{"formula": "amorphous In-Ga-Zn oxide (In:Ga:Zn = 2:1:2)", "case": "Zn atom (bonded to 5 O; to 4 O without the defect; 2.52 Å from the defect) at interstitial H (charge -1; as a hydroxyl; nearest metals Zn at 2.5 Å, In at 2.7 Å, Ga at 2.7 Å, Ga at 2.9 Å and Ga at 3.0 Å)", "xc": "DFT (r2SCAN)", "remark": "not checked against measurements; a learned potential made the glass; it may ionize in a larger cell; metals trap two of the electrons, and in HSE06 such forms are almost never as stable as charge +1; includes a lasting rearrangement of the glass; without the cell's charged background, about 0.2 eV higher per unit of positive charge; with the core hole its sign may differ", "Zn 1s binding energy shift in the initial-state approximation, relative to the Zn mean in the pristine film [eV]": -0.22, "Zn 1s BE shift (initial state only, same atom, defective minus pristine) [eV]": -0.48}
{"formula": "clean W(110) surface", "case": "reaction ethanedithiol → C2H5S2* + H* (by S-H scission; ethanedithiol = 1,2-ethanedithiol), 1.13 nm² periodic slab, gas held at 10 Pa", "xc": "transition-state theory on rev-vdW-DF2//r2SCAN+rVV10", "remark": "this method missed its lab check on sticking probabilities; with estimated vibrations", "log10 of net reaction events per site per second at 150 °C, disregarding competing reactions": 4.4, "log10 of net reaction events per site per second at 250 °C, disregarding competing reactions": 4.4, "log10 of net reaction events per site per second at 350 °C, disregarding competing reactions": 4.3, "log10 of net reaction events per site per second at 450 °C, disregarding competing reactions": 4.3}
{"formula": "PF₂ adsorbed on the Si-terminated CoSi₂(111) surface", "xc": "r2SCAN+rVV10//rev-vdW-DF2", "remark": "the same calculation in rev-vdW-DF2 missed its lab check", "energy of formation from HF(g), PH₃(g) and H₂(g) [eV]": -1.78}
{"formula": "gas-phase dissociation Si(iBu)Cl2 → Si(iBu)Cl + Cl", "xc": "CCSD(T)//ωB97X-D3(BJ)", "remark": "not checked against measurements", "BDE at 0 K [eV]": 3.33}
{"formula": "clean Ru(0001) surface", "case": "N,N-dimethylaniline adsorbed, supercell area of 1.01 nm²", "xc": "transition-state theory on optB88-vdW//r2SCAN+rVV10", "remark": "not checked against measurements", "Arrhenius parameter Ea of molecular desorption at 250 °C [eV]": 2.86, "log10 of the first-order rate constant for molecular desorption in s⁻¹ at 150 °C": -14.1, "log10 of the first-order rate constant for molecular desorption in s⁻¹ at 250 °C": -7.5, "log10 of the first-order rate constant for molecular desorption in s⁻¹ at 350 °C": -3.1, "log10 of the first-order rate constant for molecular desorption in s⁻¹ at 450 °C": 0.0}
{"formula": "amorphous Al₂O₃ with a surface OH density of 7.2 nm⁻²", "case": "N atom (bonded to 2 C and Al; one of 2 alike) of intact adsorbed Al(NMe2)3, surface coverage 0.90 nm⁻²", "xc": "r2SCAN ΔSCF on r2SCAN+rVV10 geometries", "remark": "its lab check passed, but had no case like this; one small patch, and a learned potential made the glass; the surface is metastable, as it has a lower form; at best metastable, as a reacted form is lower; a bond of the surface opens", "EB(N 1s) (adsorbate-free surface E_vac = 0, calibrated to one experimental line) [eV]": 402.70}
{"formula": "InP", "case": "substitutional Gd impurity at the In site, neutral charge state", "xc": "DFT (PBEsol)", "shortest Gd–P distance around Gd (×4) [angstrom]": 2.69, "stretching force constant between gadolinium and each of its 4 nearest phosphorus atoms [eV/Å²]": 6.5}
{"formula": "H-terminated Si(111) (one H per surface Si atom)", "case": "etch step (*Si)SiH(OH)2 + HF(g) → *SiH + SiHF(OH)2(g) (HF breaking the last Si-Si back bond), in-plane cell area of 1.15 nm²", "xc": "r2SCAN+rVV10", "remark": "this method missed its lab check on barriers", "E_act (adsorbed reactants → TS) [eV]": 1.51, "transition-state energy relative to the separated reactants [eV]": 1.00, "reverse barrier from the adsorbed products [eV]": 2.62}
{"formula": "an isolated pair of neutral Cr and Ir atoms", "case": "lowest electronic state found, head-on collision, by centre-of-mass energy", "xc": "scalar-relativistic ωB97M-V", "remark": "not checked against measurements", "r_min(E = 300 eV) [angstrom]": 0.850, "r_min(E = 1000 eV) [angstrom]": 0.640, "r_min(E = 3000 eV) [angstrom]": 0.4609}
{"formula": "β-Si₃N₄", "case": "defect pair of a substitutional O impurity at the N site and a substitutional B impurity at the Si site, minimum-energy configuration at every charge state", "xc": "hybrid DFT (HSE06)", "remark": "not checked against measurements", "relaxation volume ΔV_rel of the 0 charge state [Å^3]": -4.3, "slope of the defect formation energy versus biaxial strain in the (001) plane (tensile positive) for charge state 0 [meV/%]": 14, "minimum ∂E_form/∂ε over orientations, uniaxial tension along [100] with lateral relaxation, charge state 0 [meV/%]": -45, "strain derivative of the defect formation energy for uniaxial stress along [100] (tensile strain positive), charge state 0, maximum over defect orientations [meV/%]": 78}
{"formula": "SiH₃_ads on copper (111)", "xc": "RPBE//rev-vdW-DF2", "remark": "the same calculation in rev-vdW-DF2 missed its lab check", "formation energy w.r.t. SiH₄(g) + H₂(g) [eV]": -0.03}
{"formula": "amorphous Ga-Zn oxide (Ga:Zn = 1:2)", "case": "Ga atom (bonded to 4 O; 3.64 Å from the defect) at interstitial H (charge +1; as a hydroxyl; nearest metals Zn at 2.5 Å, Zn at 2.5 Å, Zn at 2.5 Å, Zn at 2.9 Å and Ga at 2.9 Å)", "xc": "LAK on r2SCAN geometries", "remark": "such values missed their lab check; a learned potential made the glass", "C_Q (e²qQ/h) of ⁷¹Ga [MHz]": 16.7}
{"formula": "SiClCH₃ adsorbate on the Si termination of hexagonal MoSi₂(101̄1)", "xc": "optB88-vdW//rev-vdW-DF2", "remark": "the same calculation in rev-vdW-DF2 missed its lab check", "ΔEf [CH₄(g)/SiH₄(g)/HCl(g)/H₂(g) reference] [eV]": -1.59}
{"formula": "bare NiAl (110) substrate", "case": "C atom (bonded to O and 2 C, and to Ni of the surface; one of 2 alike) of intact adsorbed hexafluoroacetylacetone (enol), surface coverage 1.08 nm⁻²", "xc": "r2SCAN on r2SCAN+rVV10 geometries", "ground-state partial charge on C from Bader analysis [e]": 0.29, "Bader atomic charge q(C) in the core-hole final state, hole charge counted [e]": -0.56, "gain in QTAIM electron population of the adsorbate due to the core hole (exaggerates the charge transfer)": 0.76, "max–min spread in initial-state C 1s chemical shifts among like atoms [eV]": 0.27}
{"formula": "Ni₁₃Lu₄C₄", "sg": "Cmmm", "case": "relaxed using the r2SCAN functional, c the shortest axis and b the longest", "xc": "r2SCAN+SOC + Boltzmann transport with a constant mean free path", "remark": "the same calculation in r2SCAN missed its lab check; a component's sign depends on the scattering that is assumed", "ordinary low-field Hall coefficient RH for B ∥ a at 295 K (negative for electrons) [×10⁻¹⁰ m³/C]": -0.802, "ordinary Hall coefficient R0 at 295 K in a weak field parallel to b (negative for electron-like carriers) [×10⁻¹⁰ m³/C]": 4.31, "ordinary Hall coefficient R0 in the low-field limit (T = 295 K, H ∥ c, negative for electrons) [×10⁻¹⁰ m³/C]": 0.154, "directional mean of the ordinary Hall coefficient for ωcτ ≪ 1 at 295 K (RH < 0 for electrons) [×10⁻¹⁰ m³/C]": 1.22}
{"formula": "SiOCH, modeled as methylated amorphous SiO₂ with 2.8 Si-CH₃ and 1.4 OH per nm²", "case": "TiBr4 adsorbed on a full inhibitor layer of (dimethylamino)trimethylsilane (bound by SiMe3(NMe2) + H* → SiC3H9* + C2H7N; 0.7 per nm²), supercell area of 1.45 nm²", "xc": "HSE06-D3(BJ)//r2SCAN+rVV10", "remark": "not checked against measurements; one patch of a glass that a learned potential made; the slab may have a lower form", "adsorption energy of the intact molecule, negative when bound [eV]": -0.75}
{"formula": "gas-phase reaction W(OMe)5 → WH(OMe)4 + HCHO", "xc": "ωB97M-V//PBE0-D3(BJ)", "remark": "not checked against measurements; the functionals disagree widely", "one-step activation enthalpy at 298 K [kJ/mol]": 202.6, "Δ‡G (one step, 298 K, 1 bar) [kJ/mol]": 210, "Δ‡G (one step, 500 K, 1 bar) [kJ/mol]": 213, "Δ‡G (one step, 700 K, 1 bar) [kJ/mol]": 215}
{"formula": "the gas-phase dissociative electron attachment e⁻ + BF3(SMe2) → BF3⁻ + Me2S", "xc": "CCSD(T)//ωB97X-D3(BJ)", "remark": "not checked against measurements", "Eth (thermochemical, 0 K) [eV]": 1.01}
{"formula": "polar orthorhombic (Pca21) Hf₀.₇₅Zr₀.₂₅O₂ with Sc on 6.25% of the cation sites and compensating vacancies on 1.56% of the O sites", "case": "mechanically free, single Hf₂₃Zr₇Sc₂O₆₃ SQS, monodomain, long axis as 1, polarization as 3, sign of P taken from the fluorite reference", "xc": "DFT (PBEsol)", "remark": "not checked against measurements", "d33 [pm/V]": -1.8, "d31 [pm/V]": -2.1, "d32 [pm/V]": -2.2, "d15 [pm/V]": -2.3, "d24 [pm/V]": 8.2, "effective piezoelectric coefficient d33,f of a clamped film along c [pm/V]": -3.20}
{"formula": "Ir(111) with a quarter monolayer of O adsorbed at fcc hollows in a (2×2) pattern", "case": "C atom (in C14H17Ru; bonded to 2 H and C, and to Ir of the surface) of the adsorbed product of the step Ru(EtCp)2 → C14H17Ru* + H* (Ru(EtCp)2 dissociates at a C-H bond of an ethyl's CH3), surface coverage 0.98 nm⁻²", "xc": "PBEsol ΔSCF on r2SCAN+rVV10 geometries", "remark": "not checked against measurements; the product may have lower forms", "core-level C 1s binding-energy shift (relative to C bonded to 2 H and 2 C in gaseous Ru(EtCp)2, after adding the adsorbate-free surface's work function) [eV]": -1.79}
{"formula": "the gas-phase reaction MoO2I2 + H2 → MoO2HI + HI", "xc": "ωB97M-V", "remark": "not checked against measurements", "one-step activation enthalpy at 298 K relative to the separated reactants [kJ/mol]": 145.9, "ΔG‡ (298 K, 1 bar), one step, relative to separated reactants [kJ/mol]": 178, "ΔG‡ (500 K, 1 bar), one step, relative to separated reactants [kJ/mol]": 201, "ΔG‡ (700 K, 1 bar), one step, relative to separated reactants [kJ/mol]": 224, "ΔS_act at 298 K, 1 bar (one step, reactants at infinite separation) [J/(mol K)]": -106}
{"formula": "amorphous InGaZnO4 of low density (5.53 g/cm³)", "case": "O atom (bonded to 1 Ga and 2 Zn; 2.27 Å from the defect) at an O vacancy holding one H (charge +1; as H on metal; the missing O was bonded to 3 Ga and 1 Zn; nearest metals Ga at 2.1 Å, Zn at 2.2 Å, Ga at 2.4 Å, Ga at 2.5 Å and Ga at 3.1 Å)", "xc": "DFT (r2SCAN)", "remark": "such values missed their lab check; a learned potential made the glass; the structure isn't a minimum in HSE06", "NQCC C_Q for ¹⁷O [MHz]": 4.67, "ηQ": 0.29}
{"formula": "GaN", "case": "O interstitial, neutral charge state, defect density 1×10²⁰ cm⁻³", "xc": "r2SCAN + T-matrix and Boltzmann transport", "remark": "this method missed its lab check; rough, as an atom is too loosely held to be harmonic", "phonon thermal conductivity normal to the c-axis at 300 K [W/(m·K)]": 102, "lattice thermal conductivity along the c axis at 300 K [W/(m·K)]": 90.6}
{"formula": "gaseous P(NCO)3", "case": "name: tris(isocyanato)phosphine", "xc": "ωB97X-D3(BJ)", "zero-point energy EZP [eV]": 1.168}
{"formula": "the reaction Co(CO)(NO)* → Co(CO)* + NO* on Co/Si-terminated CoSi(100)", "xc": "r2SCAN+rVV10//rev-vdW-DF2", "remark": "the same calculation in rev-vdW-DF2 missed its lab check; an earlier saddle may be higher; the slab's lower magnetic state isn't used", "intrinsic activation energy of the surface step, from the adsorbed reactant [eV]": 0.80}
{"formula": "Al at the Σ5 (001) twist GB in bcc Mo", "case": "one impurity atom per 0.99 nm²", "xc": "DFT (PBEsol)", "remark": "only its sign in r2SCAN was checked against measurements", "Rice-Wang change in work of separation per solute atom, solute left in its as-cleaved position (negative if embrittling) [eV]": -0.87}
{"formula": "the gas-phase ion-pair formation e⁻ + GeCl(OEt) → GeCl⁻ + OEt⁺ (rearranged) + e⁻", "xc": "PBE0-D3(BJ)//ωB97X-D3(BJ)", "remark": "not checked against measurements", "Eth (thermochemical, 0 K) [eV]": 8.81}
{"formula": "isolated neutral Tc–Sb diatomic system", "case": "lowest-energy state found, with respect to the isolated atoms", "xc": "scalar-relativistic ωB97M-V", "remark": "not checked against measurements", "interatomic potential at 2.4 Å [eV]": -1.837}
{"formula": "amorphous InGaO_x (In/Ga = 1/2)", "case": "O atom (neighbours Ga at 1.91 Å (which has 4 O), Ga at 1.92 Å (5 O), In at 2.18 Å (6 O); 3.41 Å from the defect) at an O vacancy (charge +2; the missing O was bonded to 4 In; nearest metals In at 2.0 Å, In at 2.2 Å, In at 2.5 Å, Ga at 3.2 Å and In at 3.5 Å)", "xc": "HSE06 ΔSCF on r2SCAN geometries", "remark": "not checked against measurements; a learned potential made the glass; includes a lasting rearrangement of the glass; without the cell's charged background, about 0.2 eV higher per unit of positive charge", "O 1s binding energy relative to the average for oxygen in the defect-free film [eV]": 0.95}
{"formula": "wurtzite AlN with Zn on 16.7% of the cation sites and Si on 16.7% of the cation sites", "case": "(0001) film at +2% biaxial strain, one quasi-random Al32Zn8Si8N48 cell, single domain", "xc": "r2SCAN+rVV10", "remark": "this method missed its lab check", "piezoelectric charge constant d33,f of a clamped film, perpendicular to the film plane [pm/V]": 4.60}
{"formula": "gas-phase reaction Zr(nBu)Cl3 → ZrHCl3 + C4H8", "case": "C4H8: 1-butene", "xc": "r2SCAN-D4//PBE0-D3(BJ)", "remark": "not checked against measurements", "298 K reaction enthalpy [kJ/mol]": 142.5}
{"formula": "ZnO", "case": "substitutional N impurity at the O site, charge 0, spin 1/2, about Cs symmetry, nucleus: Zn with 3 O at 1.95 to 1.99 Å and 1 N at 1.98 Å, 1.98 Å from the atom with the most spin, mean of 2 alike", "xc": "DD-PBE0 on HSE06 geometries", "remark": "its structure isn't quite that of the measured centre; the isotropic part lacks core polarization", "isotropic part of the zinc-67 hyperfine coupling [MHz]": -4.20, "b(⁶⁷Zn) (hyperfine convention A∥ = a + 2b) [MHz]": 5.38}